A (100) film of vanadium(IV) oxide (VO$_2$) (about 11 Å thick, with selenium in place of the outermost oxygen) was studied in LDA (remark: doubtful), where its largest spin moment on one atom equals 0.988 μB.